r²SCAN+U gives Ba₂Nd₂Co₄O₁₁ [P2/m] a principal EFG component V_zz at the Ba site of -6.30 ×10²¹ V/m², a barium electric field gradient (EFG) asymmetry parameter of 0.83, a magnitude of e²qQ/h at the Ba site of 36.0 MHz and a highest pure quadrupole resonance frequency of barium of 19.9 MHz.
DFT (r2SCAN) gives BaRhGa [P2₁3] a principal EFG component V_zz at the Ba site of -1.63 ×10²¹ V/m², a barium electric field gradient (EFG) asymmetry parameter of 0.00, a magnitude of e²qQ/h at the Ba site of 9.31 MHz, a highest pure quadrupole resonance frequency of barium of 4.66 MHz, a principal EFG component V_zz at the Rh site of 5.84 ×10²¹ V/m² and a rhodium electric field gradient (EFG) asymmetry parameter of 0.00.